| Compound | Symmetry | Case | Functional | ΔH_f [eV/atom] | measured |
|---|---|---|---|---|---|
| K2CaSc2Te5 | R3m | - | r2SCAN meta-GGA | -1.5 | - |
| hexagonal CrNb14N15 | P-62m | - | r2SCAN meta-GGA | -1.3 | - |
| trigonal Ni2BeAlAs | P3m1 | - | r2SCAN meta-GGA | -0.4 | - |
| hexagonal SrLa2MnO6 | P63/mmc | - | r2SCAN+U | -2.9 | - |
| Cu2InGaS4 | I-42m | - | r2SCAN meta-GGA | -0.7 | - |
| monoclinic Li2Ti2VN5 | C2 | - | r2SCAN meta-GGA | -1.3 | - |
| TiVN2 | R-3m | no spin | r2SCAN meta-GGA | -1.6 | - |
| monoclinic ordered Ag2Se0.5S0.5 | P21 | - | HSE06+D3 | -0.1 | - |
| tetragonal Ni9Ge | P4/m | - | DFT (PBEsol) | -0.1 | - |
| Ge3N4 | P-43m | - | r2SCAN meta-GGA | 0.0 | Ge3N4 (phase not stated): formation enthalpy = -68.2 kJ/mol (298 K) |
| hexagonal V2CoGeSb | P-6m2 | - | r2SCAN meta-GGA | -0.2 | - |
| BiNi2AlO6 | C2 | - | r2SCAN+U+rVV10 | -1.6 | - |
| monoclinic HfTi7MnB18 | C2 | - | r2SCAN meta-GGA | -1.0 | - |
| Au2MoS4 | P21/m | - | r2SCAN+rVV10 | -0.4 | - |
| cubic BaPd4Sn12 | Im-3 | - | r2SCAN meta-GGA | -0.3 | - |
| triclinic NiHf2O5 | P-1 | - | r2SCAN+U | -3.2 | - |
| Mn5Co2Al | Pmn21 | - | r2SCAN meta-GGA | -0.2 | - |
| orthorhombic CuAlW2N4 | Pnnm | - | r2SCAN meta-GGA | -0.6 | - |
| cubic Ba3PbSe4 | Pm-3m | - | r2SCAN+rVV10 | -1.9 | - |
| TaRh6Sb | P4/mmm | - | r2SCAN meta-GGA | -0.5 | - |
| tetragonal V4Si | P-4m2 | - | r2SCAN meta-GGA | -0.4 | - |
| orthorhombic Al2SiO5 | Cmc21 | - | r2SCAN meta-GGA | -3.1 | Al2SiO5 (phase not stated): formation enthalpy = -619.5 kcal/mol (298 K) |
| CuCF6 | C2/m | - | r2SCAN+rVV10 | -1.9 | - |
| triclinic PdCuC | P-1 | - | r2SCAN meta-GGA | 0.0 | - |